Calculated properties

According to r²SCAN with hybrid band edges, a film of a-Hf₀.₉Mg₀.₁O₁.₉ on Ge (remark: a learned potential made the glass; this method failed its lab check) has a conduction band offset ΔEc (positive if lower in the semiconductor) of 2.635 eV and a valence band offset ΔEv (positive if lower in the insulator) of 2.74 eV. At the r²SCAN+rVV10 with HSE06 band edges level, P41212 SiO2(001) on R-3m NaHoS2(10-14) (remark: 4f levels left out) shows a valence band offset ΔEv (positive if lower in the substrate) of -2.70 eV and a conduction band offset ΔEc (positive if lower in the substrate) of 1.75 eV. At the r²SCAN+rVV10 level, Al(111) on B2O3(01−11) (trigonal boria structure) shows an interface spacing of 2.90 Å. At the HSE level, Bi substituting for Si at the MoSi₂(110)/Si(001) interface (sheet concentration of 1.12×10¹⁴ atoms/cm²) (remark: a nearly equal site gives another shift; an idealized interface; the same calculation in r2SCAN failed its lab check) shows a relative energy when substituting for Si in the bulk-like region of Si (main interface site = 0) of 1.04 eV, an E_rel (substitutional, Si atomic layer 3, main interface site = 0) of -0.05 eV, an energy change on moving the impurity from the main interface site to a substitutional site in the first silicon atomic layer of 0.00 eV and a ΔE (substituting for Si in bulk MoSi₂, relative to the main interface site) of 3.26 eV. According to r²SCAN+rVV10, TiSi₂(010) [Fddd] on a GaSe(0001) [P6₃/mmc] substrate (remark: this method failed a lab check: work of separation) has a work of separation (WoS) of 0.32 J/m². At the r²SCAN level, YPt2 on AlN(0001) shows an interfacial energy of 1.67 J/m². According to r²SCAN+rVV10, Tl(0001)/β-gallia-type Ga₂O₃(100) has an interface spacing of 2.94 Å. According to r²SCAN, crystalline V₃TiN₄ on a-Al₂O₃, interfacial oxygen 4.5 nm⁻² (remark: a learned potential made the glass; this method failed its lab check) has a gate electrode EWF of 5.461 eV.